First-principles data

Q: What does r2SCAN + T-matrix and Boltzmann transport give for Hf_Ga in indium gallium zinc oxide (ZnInGaO₄) (R3m) (ordered structure, charge state +1, phonon-carrier scattering neglected, directionally averaged) (remark: this method missed its lab check on dopants that give free carriers; the defect's scattering is probably a little low; the real, disordered material conducts heat much less well)?
A: The threshold defect concentration (lowering the lattice thermal conductivity at 300 K by 10%) is 5.8e+19 cm⁻³.

Task: estimate the HISS result for a nearest-neighbor Zr_Hf–Hᵢ pair in monoclinic hafnia (net magnetization 0 μB (q = +1), 1 μB (q = 0)) (remark: one charge is never the lowest (negative U); this method missed its lab check).
Answer: transition level above valence band (+1/0) 5.81 eV and transition level below conduction band (+1/0) 0.77 eV

Q: What does HSE06 give for vacancy-compensated Y-doped HfO₂ (monoclinic, P21/c) with 12.5% Y on cation sites and 3.12% vacancies on O sites (zero stress, one Hf₂₈Y₄O₆₂ special quasirandom structure (SQS)) (remark: not checked against measurements)?
A: The mean optical permittivity is 4.15.

Q: What does r2SCAN+rVV10 on r2SCAN geometries give for an extra Cu atom in amorphous ZnSnO3 (Fermi level at mid-gap) (remark: not checked against measurements; a learned potential made the glass)?
A: The most stable charge state is 2 e.